CrTe5 (No. 63)
functional: M06-SX
largest single-site spin moment (m_max): 3.538 μ_B